Relaxed structures from a DFT study of Cr on Si's site at the Lomer edge dislocation in Si (Fd-3m)

They can include metastable forms and reference structures, such as a clean host or a free molecule. Learned potentials proposed many of the starting structures, and made any amorphous part.

The defect in the dipole's cell (CrSi559, charge +1, net moment 3 μB), relaxed in r2SCAN:
560
Lattice="19.118 -19.3038 -1.9265 19.1181 19.3038 1.9234 0 0 15.3992" pbc="T T T"
Si 29.316 -4.58 -0.066
Si 19.211 -17.248 0
Si 21.221 -15.863 -0.002
Si 17.399 -15.838 0.002
Si 15.893 -11.688 -0.003
Si 19.63 -11.739 -0.002
Si 23.47 -11.727 -0.002
Si 12.125 -11.568 -0.002
Si 25.446 -10.361 -0.003
Si 10.196 -10.299 -0.001
Si 14.05 -10.299 -0.001
Si 17.78 -10.322 -0.003
Si 21.55 -10.342 -0.003
Si 8.272 -6.475 0
Si 12.109 -6.475 0
Si 15.815 -6.31 -0.002
Si 19.519 -6.192 -0.002
Si 23.388 -6.163 -0.001
Si 27.352 -6.02 -0.007
Si 31.277 -6.023 -0.005
Si 10.191 -5.236 0
Si 6.492 -5.021 0.001
Si 13.892 -5.02 -0.001
Si 17.569 -4.81 -0.002
Si 21.383 -4.802 -0.004
Si 25.273 -4.732 -0.014
Si 33.355 -4.735 -0.012
Si 9.001 -1.24 0
Si 11.38 -1.24 0.001
Si 5.421 -0.76 0.001
Si 14.959 -0.759 -0.001
Si 1.559 -0.705 0.002
Si 18.825 -0.704 -0.001
Si 22.695 -0.662 -0.003
Si 35.932 -0.663 -0.002
Si 26.596 -0.547 -0.024
Si 32.033 -0.548 -0.022
Si 18.852 -18.593 1.923
Si 17.588 -14.486 1.926
Si 21.4 -14.493 1.923
Si 19.534 -13.105 1.924
Si 23.397 -13.129 1.923
Si 15.823 -13.002 1.922
Si 10.191 -9.02 1.925
Si 14.045 -9.016 1.924
Si 17.778 -8.986 1.922
Si 21.548 -8.952 1.923
Si 25.447 -8.928 1.924
Si 29.313 -8.91 1.918
Si 8.262 -7.749 1.926
Si 12.124 -7.749 1.925
Si 15.89 -7.623 1.924
Si 19.622 -7.561 1.923
Si 23.463 -7.566 1.922
Si 27.367 -7.473 1.914
Si 10.19 -3.991 1.925
Si 6.585 -3.72 1.926
Si 13.795 -3.72 1.924
Si 17.373 -3.454 1.922
Si 21.203 -3.43 1.921
Si 25.156 -3.34 1.915
Si 33.472 -3.343 1.916
Si 29.315 -3.108 1.876
Si 8.504 -2.473 1.925
Si 11.877 -2.473 1.925
Si 4.991 -2.092 1.925
Si 15.391 -2.09 1.924
Si 19.19 -2.047 1.923
Si 23.051 -2.017 1.92
Si 35.576 -2.018 1.92
Si 27.048 -1.887 1.901
Si 31.582 -1.889 1.903
Si 7.942 1.903 1.925
Si 12.44 1.903 1.925
Si 3.947 2.027 1.926
Si 16.437 2.026 1.925
Si 20.296 2.054 1.925
Si 24.087 2.1 1.93
Si 34.542 2.101 1.927
Si 27.63 2.451 1.909
Si 31.001 2.452 1.909
Si 10.191 3.122 1.925
Si 14.336 3.35 1.926
Si 6.048 3.352 1.925
Si 18.285 3.438 1.926
Si 22.112 3.463 1.93
Si 25.711 3.704 1.922
Si 32.921 3.705 1.918
Si 29.316 3.973 1.917
Si 8.258 7.495 1.924
Si 12.129 7.494 1.924
Si 16.035 7.573 1.925
Si 19.876 7.562 1.926
Si 23.613 7.614 1.924
Si 27.38 7.736 1.922
Si 10.193 8.94 1.922
Si 14.059 8.941 1.924
Si 17.956 8.958 1.925
Si 21.726 8.98 1.925
Si 25.459 9.004 1.924
Si 23.686 12.992 1.925
Si 16.12 13.138 1.927
Si 19.986 13.108 1.926
Si 18.124 14.499 1.924
Si 21.935 14.49 1.925
Si 19.205 -17.251 3.848
Si 21.217 -15.865 3.847
Si 17.39 -15.846 3.847
Si 15.892 -11.689 3.847
Si 19.63 -11.737 3.848
Si 23.47 -11.727 3.848
Si 12.124 -11.571 3.848
Si 25.447 -10.36 3.848
Si 14.048 -10.301 3.849
Si 17.779 -10.323 3.847
Si 21.55 -10.342 3.848
Si 8.271 -6.474 3.85
Si 12.109 -6.474 3.849
Si 15.818 -6.309 3.847
Si 19.524 -6.191 3.846
Si 23.394 -6.161 3.846
Si 27.352 -6.025 3.839
Si 31.275 -6.026 3.84
Si 10.191 -5.236 3.85
Si 13.893 -5.02 3.849
Si 17.574 -4.811 3.847
Si 21.392 -4.802 3.846
Si 25.286 -4.733 3.842
Si 33.341 -4.736 3.844
Si 29.314 -4.557 3.828
Si 9 -1.24 3.85
Si 14.964 -0.76 3.848
Si 18.836 -0.706 3.848
Si 22.715 -0.668 3.846
Si 35.912 -0.669 3.846
Si 26.661 -0.554 3.839
Si 31.97 -0.555 3.84
Si 7.546 0.553 3.85
Si 12.834 0.552 3.85
Si 3.607 0.673 3.85
Si 16.777 0.673 3.85
Si 20.656 0.71 3.849
Si 24.531 0.762 3.848
Si 34.101 0.763 3.846
Si 28.125 1.232 3.844
Si 30.507 1.231 3.844
Si 10.192 4.583 3.85
Si 6.173 4.75 3.849
Si 25.611 5.007 3.846
Si 33.016 5.008 3.843
Si 29.314 5.218 3.842
Si 8.232 6.048 3.849
Si 12.153 6.046 3.849
Si 23.687 6.3 3.849
Si 27.397 6.46 3.847
Si 31.234 6.46 3.846
Si 25.457 10.287 3.849
Si 16.043 11.735 3.849
Si 12.141 11.828 3.842
Si 22.126 15.847 3.85
Si 18.301 15.87 3.849
Si 20.315 17.255 3.848
Si 6.49 -5.021 3.851
Si 11.38 -1.24 3.85
Si 5.416 -0.761 3.85
Si 1.549 -0.707 3.85
Si 14.212 4.748 3.85
Si 18.105 4.809 3.851
Si 21.919 4.815 3.853
Si 16.107 6.172 3.851
Si 19.973 6.196 3.852
Si 17.958 10.348 3.851
Si 21.727 10.316 3.851
Si 14.061 10.373 3.851
Si 19.884 11.739 3.851
Si 23.615 11.679 3.85
Si 18.852 -18.593 5.773
Si 17.587 -14.487 5.769
Si 21.4 -14.494 5.771
Si 19.533 -13.106 5.77
Si 23.396 -13.131 5.771
Si 15.823 -13.003 5.773
Si 10.191 -9.019 5.774
Si 14.046 -9.015 5.773
Si 17.78 -8.985 5.771
Si 21.551 -8.95 5.772
Si 25.451 -8.923 5.772
Si 29.312 -8.913 5.772
Si 8.262 -7.749 5.775
Si 12.124 -7.749 5.774
Si 15.891 -7.623 5.773
Si 19.624 -7.559 5.771
Si 23.467 -7.562 5.772
Si 27.377 -7.467 5.772
Si 10.19 -3.991 5.774
Si 6.584 -3.72 5.775
Si 13.796 -3.719 5.773
Si 17.376 -3.454 5.771
Si 21.208 -3.432 5.771
Si 25.161 -3.341 5.771
Si 33.467 -3.344 5.772
Si 29.316 -3.109 5.772
Si 8.504 -2.473 5.774
Si 11.877 -2.473 5.775
Si 4.988 -2.093 5.775
Si 15.393 -2.091 5.773
Si 19.194 -2.048 5.773
Si 23.056 -2.018 5.772
Si 35.571 -2.02 5.772
Si 27.058 -1.894 5.772
Si 31.572 -1.895 5.772
Si 7.941 1.903 5.774
Si 12.441 1.902 5.774
Si 3.944 2.026 5.774
Si 16.44 2.025 5.774
Si 20.302 2.051 5.773
Si 24.103 2.089 5.773
Si 34.526 2.091 5.771
Si 27.629 2.461 5.771
Si 31.002 2.462 5.772
Si 10.191 3.121 5.774
Si 14.337 3.349 5.775
Si 6.046 3.351 5.774
Si 18.289 3.436 5.775
Si 22.121 3.455 5.775
Si 25.711 3.71 5.774
Si 32.922 3.711 5.771
Si 29.316 3.98 5.772
Si 8.259 7.496 5.774
Si 12.128 7.495 5.774
Si 16.035 7.573 5.776
Si 19.875 7.564 5.775
Si 23.614 7.612 5.774
Si 27.381 7.733 5.773
Si 10.193 8.943 5.771
Si 14.059 8.941 5.776
Si 17.955 8.959 5.776
Si 21.727 8.978 5.776
Si 25.46 9.002 5.774
Si 29.314 9.004 5.773
Si 23.683 12.993 5.774
Si 16.114 13.139 5.773
Si 19.98 13.109 5.774
Si 18.115 14.499 5.773
Si 21.93 14.49 5.774
Si 19.21 -17.249 7.696
Si 21.221 -15.864 7.696
Si 17.399 -15.839 7.693
Si 15.893 -11.689 7.697
Si 19.629 -11.739 7.695
Si 23.47 -11.728 7.695
Si 12.125 -11.568 7.698
Si 25.447 -10.361 7.696
Si 14.049 -10.3 7.698
Si 17.78 -10.323 7.696
Si 21.549 -10.343 7.695
Si 8.271 -6.474 7.699
Si 12.109 -6.474 7.699
Si 15.818 -6.309 7.697
Si 19.524 -6.191 7.696
Si 23.394 -6.162 7.698
Si 27.352 -6.025 7.704
Si 31.275 -6.026 7.705
Si 10.191 -5.236 7.699
Si 6.49 -5.021 7.7
Si 13.893 -5.02 7.698
Si 17.574 -4.811 7.697
Si 21.391 -4.802 7.697
Si 25.286 -4.734 7.7
Si 33.341 -4.736 7.701
Si 29.314 -4.557 7.716
Si 9 -1.24 7.699
Si 11.38 -1.24 7.699
Si 5.416 -0.761 7.7
Si 14.964 -0.76 7.697
Si 1.548 -0.707 7.699
Si 18.836 -0.706 7.697
Si 22.714 -0.668 7.697
Si 35.912 -0.669 7.697
Si 26.661 -0.555 7.705
Si 31.97 -0.555 7.705
Si 7.546 0.553 7.699
Si 12.834 0.552 7.699
Si 3.607 0.673 7.699
Si 16.777 0.673 7.699
Si 20.656 0.71 7.699
Si 24.531 0.762 7.699
Si 34.101 0.763 7.697
Si 28.125 1.232 7.699
Si 30.507 1.231 7.7
Si 10.192 4.583 7.699
Si 6.173 4.749 7.698
Si 14.212 4.748 7.699
Si 18.105 4.807 7.699
Si 21.919 4.814 7.696
Si 25.611 5.006 7.701
Si 33.016 5.008 7.698
Si 29.314 5.218 7.701
Si 8.232 6.048 7.699
Si 12.152 6.047 7.699
Si 16.108 6.17 7.699
Si 19.973 6.195 7.698
Si 23.687 6.299 7.7
Si 27.397 6.46 7.699
Si 31.234 6.46 7.698
Si 17.955 10.35 7.7
Si 21.725 10.317 7.699
Si 25.456 10.288 7.698
Si 14.056 10.379 7.699
Si 16.039 11.739 7.699
Si 19.881 11.741 7.699
Si 23.614 11.679 7.699
Si 12.13 11.836 7.699
Si 22.123 15.847 7.699
Si 18.297 15.869 7.699
Si 20.311 17.254 7.698
Si 18.864 -18.59 9.621
Si 17.588 -14.487 9.621
Si 21.401 -14.493 9.621
Si 19.534 -13.106 9.621
Si 23.397 -13.129 9.621
Si 15.824 -13.002 9.622
Si 10.191 -9.019 9.623
Si 14.046 -9.016 9.622
Si 17.778 -8.986 9.62
Si 21.547 -8.953 9.62
Si 25.446 -8.929 9.62
Si 29.312 -8.91 9.626
Si 8.262 -7.749 9.624
Si 12.124 -7.749 9.624
Si 15.89 -7.623 9.622
Si 19.622 -7.561 9.62
Si 23.463 -7.566 9.621
Si 27.366 -7.474 9.63
Si 10.19 -3.991 9.624
Si 6.585 -3.72 9.625
Si 13.794 -3.72 9.622
Si 17.373 -3.454 9.621
Si 21.203 -3.431 9.621
Si 25.156 -3.34 9.627
Si 33.472 -3.343 9.629
Si 8.504 -2.473 9.624
Si 11.877 -2.473 9.624
Si 4.99 -2.092 9.625
Si 15.391 -2.091 9.623
Si 19.19 -2.047 9.623
Si 23.05 -2.017 9.624
Si 35.577 -2.019 9.624
Si 27.048 -1.888 9.642
Si 31.582 -1.89 9.642
Si 7.942 1.903 9.623
Si 12.44 1.903 9.623
Si 3.947 2.027 9.623
Si 16.437 2.026 9.623
Si 20.296 2.053 9.622
Si 24.086 2.1 9.616
Si 34.542 2.1 9.616
Si 27.63 2.451 9.634
Si 31.001 2.451 9.634
Si 10.191 3.122 9.623
Si 14.336 3.35 9.624
Si 6.048 3.352 9.623
Si 18.286 3.437 9.624
Si 22.112 3.463 9.62
Si 25.711 3.704 9.626
Si 32.921 3.705 9.623
Si 29.316 3.972 9.627
Si 8.258 7.496 9.624
Si 12.128 7.495 9.624
Si 16.035 7.573 9.622
Si 19.876 7.562 9.623
Si 23.613 7.613 9.624
Si 27.379 7.735 9.622
Si 10.193 8.943 9.626
Si 14.058 8.941 9.622
Si 17.956 8.957 9.623
Si 21.726 8.979 9.624
Si 25.459 9.004 9.623
Si 29.314 9.005 9.623
Si 23.683 12.993 9.624
Si 16.113 13.139 9.625
Si 19.98 13.109 9.624
Si 18.115 14.499 9.625
Si 21.93 14.49 9.624
Si 29.316 -3.109 9.669
Si 19.211 -17.248 11.548
Si 21.221 -15.863 11.547
Si 17.397 -15.841 11.547
Si 15.893 -11.688 11.546
Si 19.63 -11.739 11.546
Si 23.47 -11.728 11.546
Si 12.125 -11.568 11.548
Si 25.446 -10.361 11.547
Si 14.05 -10.299 11.548
Si 17.78 -10.322 11.546
Si 21.549 -10.342 11.546
Si 8.272 -6.475 11.549
Si 12.109 -6.475 11.548
Si 15.815 -6.31 11.546
Si 19.518 -6.192 11.544
Si 23.387 -6.163 11.544
Si 10.191 -5.236 11.549
Si 6.492 -5.021 11.55
Si 13.892 -5.02 11.548
Si 17.569 -4.81 11.547
Si 21.382 -4.802 11.547
Si 9.001 -1.24 11.548
Si 11.38 -1.241 11.549
Si 5.421 -0.76 11.549
Si 14.959 -0.759 11.547
Si 1.559 -0.705 11.548
Si 18.825 -0.704 11.546
Si 22.694 -0.663 11.546
Si 35.931 -0.664 11.546
Si 7.549 0.554 11.549
Si 12.832 0.553 11.548
Si 3.614 0.675 11.548
Si 16.771 0.674 11.548
Si 20.645 0.712 11.547
Si 24.504 0.779 11.538
Si 34.126 0.778 11.537
Si 10.192 4.583 11.548
Si 6.173 4.749 11.548
Si 14.212 4.747 11.549
Si 18.104 4.808 11.549
Si 21.919 4.814 11.548
Si 25.609 5.007 11.549
Si 33.017 5.008 11.547
Si 29.314 5.222 11.548
Si 8.232 6.047 11.549
Si 12.153 6.046 11.549
Si 16.106 6.172 11.548
Si 19.973 6.195 11.549
Si 23.686 6.3 11.549
Si 27.395 6.461 11.548
Si 31.235 6.461 11.547
Si 17.958 10.347 11.548
Si 21.726 10.316 11.549
Si 25.456 10.288 11.547
Si 14.061 10.373 11.547
Si 16.043 11.735 11.549
Si 19.883 11.74 11.548
Si 23.615 11.679 11.548
Si 22.126 15.847 11.549
Si 18.302 15.87 11.55
Si 20.315 17.255 11.548
Si 27.351 -6.021 11.55
Si 31.276 -6.023 11.551
Si 25.272 -4.733 11.556
Si 33.354 -4.735 11.557
Si 29.314 -4.58 11.612
Si 26.595 -0.546 11.566
Si 32.032 -0.549 11.568
Si 28.118 1.203 11.555
Si 30.513 1.202 11.556
Si 12.141 11.829 11.556
Si 18.864 -18.59 13.474
Si 17.588 -14.487 13.473
Si 21.401 -14.493 13.472
Si 19.534 -13.106 13.472
Si 23.397 -13.129 13.472
Si 15.824 -13.002 13.471
Si 10.191 -9.019 13.473
Si 14.046 -9.015 13.473
Si 17.779 -8.985 13.471
Si 21.549 -8.951 13.471
Si 25.448 -8.927 13.472
Si 29.313 -8.912 13.472
Si 8.262 -7.749 13.475
Si 12.124 -7.748 13.474
Si 15.89 -7.622 13.472
Si 19.622 -7.559 13.471
Si 23.465 -7.563 13.471
Si 27.369 -7.473 13.472
Si 10.19 -3.993 13.474
Si 6.592 -3.722 13.475
Si 13.788 -3.721 13.473
Si 17.354 -3.456 13.471
Si 21.156 -3.434 13.471
Si 25.048 -3.328 13.47
Si 33.58 -3.33 13.472
Cr 29.315 -2.898 13.472
Si 8.507 -2.473 13.474
Si 11.874 -2.473 13.474
Si 5.002 -2.092 13.475
Si 15.38 -2.09 13.473
Si 19.162 -2.046 13.473
Si 22.986 -2.022 13.472
Si 35.642 -2.024 13.472
Si 26.909 -1.916 13.47
Si 31.719 -1.92 13.473
Si 7.943 1.903 13.474
Si 12.44 1.903 13.474
Si 3.948 2.027 13.474
Si 16.437 2.026 13.474
Si 20.295 2.054 13.473
Si 24.089 2.097 13.472
Si 34.54 2.099 13.471
Si 27.632 2.455 13.471
Si 30.999 2.456 13.471
Si 10.191 3.122 13.474
Si 14.336 3.35 13.474
Si 6.048 3.352 13.473
Si 18.285 3.438 13.474
Si 22.114 3.461 13.475
Si 25.711 3.704 13.474
Si 32.921 3.705 13.47
Si 29.316 3.978 13.472
Si 8.258 7.495 13.474
Si 12.129 7.494 13.474
Si 16.035 7.573 13.474
Si 19.876 7.562 13.474
Si 23.612 7.614 13.474
Si 27.379 7.736 13.472
Si 10.193 8.94 13.476
Si 14.059 8.941 13.474
Si 17.955 8.958 13.474
Si 21.726 8.979 13.475
Si 25.458 9.004 13.473
Si 29.314 9.005 13.472
Si 23.685 12.992 13.473
Si 16.12 13.138 13.472
Si 19.985 13.108 13.473
Si 18.124 14.499 13.475
Si 21.935 14.49 13.474
Si 7.549 0.554 15.399
Si 12.832 0.554 15.399
Si 3.614 0.675 15.4
Si 16.771 0.674 15.4
Si 20.645 0.713 15.4
Si 24.504 0.779 15.408
Si 34.126 0.778 15.406
Si 28.118 1.203 15.387
Si 30.514 1.203 15.388
Si 10.192 4.583 15.399
Si 6.173 4.749 15.398
Si 14.212 4.747 15.399
Si 18.104 4.808 15.399
Si 21.919 4.814 15.4
Si 25.61 5.007 15.397
Si 33.018 5.008 15.394
Si 29.314 5.223 15.395
Si 8.232 6.047 15.399
Si 12.153 6.046 15.399
Si 16.107 6.172 15.399
Si 19.973 6.195 15.4
Si 23.686 6.3 15.399
Si 27.395 6.461 15.397
Si 31.235 6.461 15.396
Si 17.957 10.349 15.399
Si 21.726 10.317 15.399
Si 25.456 10.288 15.398
Si 14.059 10.375 15.399
Si 16.042 11.738 15.399
Si 19.883 11.741 15.399
Si 23.614 11.68 15.399
Si 12.138 11.83 15.399
Si 22.145 15.845 15.399
Si 18.349 15.867 15.399
Si 20.343 17.255 15.398
